DFT results

According to ωB97M-V/SMD//B3LYP-D4 with no outer waters, the aqueous [Zr(C2H4NO2)2(OH)3]⁻ ion (pentagonal bipyramidal, singlet, ligand bound by 2 amine N and 2 carboxyl O; ligand, in any protonation state: glycinate) has a q_IAO(Zr) of 1.64 e, a mean intrinsic atomic orbital charge per glycinate ligand of -0.52 e, a mean q_IAO per OH ligand of -0.53 e and an IAO charge on the most positive H of 0.384 e. According to ωB97X-D3(BJ), the gas-phase ligand exchange Ru(MeCp)2 + AlCl3 → Ru(MeCp)Cl + Al(MeCp)Cl2 has a r_Ru–Cl (new bond in product 1) of 2.26 Å, a MBO(Ru–Cl) for the new bond in the first product of 0.88, a Hirshfeld partial charge on the Ru atom of the first product of 0.32 e, a d(Al–C) of the new bond in the second product of 2.19 Å, an Al–C Mayer bond order in the second product (new bond) of 2.15 and a Hirshfeld charge on Al in the second product of 0.46 e. According to r2SCAN+rVV10, the etch step F2(g) → F (on a further Ge and a further Ge) + F (on the site's neighbour Ge), with the surface's Ge-Ge parted (the first reaction of F2 near the Ge-Ge back bond of (*Ge)2(*GeF)GeF) on (2×1)-reconstructed Ge(100) surface with each dimer atom capped by a single F (1.28 nm² surface cell) (remark: this method missed its lab check on barriers; another bond may react more easily) has an activation energy from the adsorbed state of 0.05 eV, a ΔE‡ measured from the separated reactants of -0.23 eV, an Ea,rev of 4.54 eV and an overall reaction barrier, taken as the greatest climb from any state to one after it of 0.05 eV. According to r2SCAN ΔSCF on r2SCAN+rVV10 geometries, a C atom (in a molecule with no bond to the surface; bonded to 3 C and Ru; one of 2 alike) of intact adsorbed Ru(EtCp)2 on hydroxylated (-111) surface of monoclinic HfO2 with 2.3 terminal and 2.3 bridging OH groups per nm² (surface concentration Γ = 0.76 nm⁻²) (remark: its lab check passed, but had no case like this) has a binding energy Eb of the carbon 1s level with respect to the vacuum level of the surface without adsorbates (calibrated to one measured line) of 289.74 eV. At the DFT-PBEsol level, Ag diffusion along the coincidence interface of Cu(111) with N-terminated wurtzite AlN(000-1) (domain-matched at 13:9 surface unit cells, 13.9° twist, AlN carrying strains of -2.2% and -2.2%) (remark: the same calculation in r2SCAN missed its lab check; an idealized interface; the cell's two interfaces act on each other across the thin layer) shows an E_seg relative to the most stable bulk Cu site (negative = bound) of -0.43 eV. At the r2SCAN with spin–orbit coupling + Boltzmann transport level, orthorhombic Lu2Ni2Al in Immm, no. 71 (remark: the same calculation in r2SCAN missed its lab check) shows an electron mean free path λ along a at 295 K, from the ρλ product and the phonon-limited resistivity of 8.67 nm, a b-axis electron mean free path at 295 K, ρλ/ρph of 6.22 nm, an electron mean free path λ along c at 295 K, from the ρλ product and the phonon-limited resistivity of 5.75 nm, a current-weighted electron MFP along a at 295 K of 9.25 nm, a current-weighted average electronic mean free path in the b direction at 295 K of 7.01 nm and a λe along c (current-weighted, T = 295 K) of 6.40 nm. At the hybrid DFT (HSE06) level, Ca on Ga's site next to F on O's site in β-Ga2O3 in C2/m (charge +1, spin 1/2, on the O site with 3 Ga at a mean 1.91 Å and the Ga site with 6 O at a mean 2.00 Å, about C1 symmetry, nucleus: Ga with 6 O at 1.94 to 2.08 Å, 4.4 Å from the atom with the most spin) shows a CQ(⁶⁹Ga) of 12.0 MHz, an asymmetry of the EFG tensor of 0.21, an atomic spin population (Voronoi partitioning) of 0.000 electrons and an atomic d spin population ρd (PAW sphere) of 0.001 electrons. At the optB88-vdW on rev-vdW-DF2 geometries level, an ordered monolayer of the alkyne C8H6 (R-C≡CH → RCC* + ½ H2, R = phenyl) on clean Ni(111) single-crystal surface (grafting density 4.81 molecules/nm², 2 per simulation cell) (remark: not checked against measurements) shows a grafting energy per molecule from the vapour onto the ungrafted surface (favourable when negative) of -2.12 eV.